DFT results

Within r²SCAN, a Ga atom (bonded to 4 O; 3.59 Å from the defect) at interstitial H (charge -1; as H on metal; nearest metals In at 2.0 Å, In at 2.0 Å, Zn at 2.4 Å, Zn at 2.9 Å and In at 3.1 Å) in low-density a-InGaZnO4 (ρ = 5.53 g/cm³) (remark: such values missed their lab check; a learned potential made the glass; usually not the lowest form at this charge) is found to have a ⁷¹Ga quadrupole coupling constant (C_Q) of 12.4 MHz and a quadrupolar asymmetry parameter η_Q of 0.55.

A Ga atom (bonded to 4 O at 1.80 to 1.89 Å) (the lower in coupling of 2 such) in amorphous In-Ga mixed oxide with a molar In-to-Ga ratio of 1:1 (defect-free, quenched sample 4) was studied in r²SCAN (remark: such values missed their lab check; a learned potential made the glass), where its ⁷¹Ga quadrupole coupling constant (C_Q) equals -16.1 MHz and its quadrupolar asymmetry parameter η_Q equals 0.69.

A Ga atom (bonded to 5 O; 3.20 Å from the defect) at an O vacancy (charge 0; the missing O was bonded to 1 In and 2 Ga; nearest metals Ga at 1.6 Å, Ga at 1.6 Å, In at 2.7 Å, Ga at 3.2 Å and Zn at 3.3 Å) in a-In–Ga–Zn–O with cation ratio In:Ga:Zn = 2:1:2 was studied in HSE06 on r²SCAN geometries (remark: such values missed their lab check; a learned potential made the glass), where its ⁷¹Ga quadrupole coupling constant (C_Q) equals 13.5 MHz.

A Ga atom (bonded to 6 O; to 5 O without the defect; 3.87 Å from the defect) at an O vacancy holding one H (charge +1; as H on metal; the missing O was bonded to 3 Ga; nearest metals Ga at 1.7 Å, Ga at 2.0 Å, Ga at 2.0 Å, Ga at 2.9 Å and Ga at 3.1 Å) in amorphous Ga2O3 was studied in HSE06 on r²SCAN geometries (remark: such values missed their lab check; a learned potential made the glass), where its ⁷¹Ga quadrupole coupling constant (C_Q) equals 27.4 MHz.

A Ga atom (bonded to 4 O at 1.82 to 1.94 Å) in a-In–Ga–Zn–O with cation ratio In:Ga:Zn = 1:2:1 (defect-free, quenched sample 4) was studied in HSE06 on r²SCAN geometries (remark: such values missed their lab check; a learned potential made the glass), where its ⁷¹Ga quadrupole coupling constant (C_Q) equals 18.3 MHz.

Within r²SCAN, a Ga atom (bonded to 5 O; 2.91 Å from the defect) at interstitial H (charge -1; as H on metal; nearest metals Ga at 1.6 Å, Ga at 2.4 Å, Ga at 2.9 Å, Ga at 3.0 Å and Zn at 3.1 Å) in amorphous Ga-Zn mixed oxide with a molar Ga-to-Zn ratio of 5:1 (remark: such values missed their lab check; a learned potential made the glass; usually not the lowest form at this charge; the sign means little, as η is near 1) is found to have a ⁷¹Ga quadrupole coupling constant (C_Q) of 11.1 MHz and a quadrupolar asymmetry parameter η_Q of 0.94.

Within r²SCAN, a Ga atom (neighbours O at 1.80, 1.84 and 1.86 Å; H at 1.60 Å; nearest metal In at 2.83 Å; 1.6 Å from the defect) at an O vacancy holding one H (charge +1; as H on metal; the missing O was bonded to 2 Ga and 1 Zn; nearest metals Ga at 1.7 Å, Ga at 1.9 Å, Zn at 2.0 Å, In at 3.2 Å and Zn at 3.4 Å) in amorphous In-Ga-Zn oxide (In:Ga:Zn = 1:1:2) (remark: such values missed their lab check; a learned potential made the glass) is found to have a ⁷¹Ga quadrupole coupling constant (C_Q) of 13.9 MHz and a quadrupolar asymmetry parameter η_Q of 0.34.

A Ga atom (bonded to 5 O at 1.87 to 2.04 Å) in amorphous In-Ga-Zn oxide (In:Ga:Zn = 1:1:4) (defect-free, quenched sample 3) was studied in HSE06 on r²SCAN geometries (remark: such values missed their lab check; a learned potential made the glass), where its ⁷¹Ga quadrupole coupling constant (C_Q) equals -13.4 MHz.

A Ga atom (bonded to 5 O at 1.84 to 2.09 Å) in amorphous In-Ga-Zn oxide (In:Ga:Zn = 1:3:2) (defect-free, quenched sample 7) was studied in HSE06 on r²SCAN geometries (remark: such values missed their lab check; a learned potential made the glass; the sign means little, as η is near 1), where its ⁷¹Ga quadrupole coupling constant (C_Q) equals 17.1 MHz.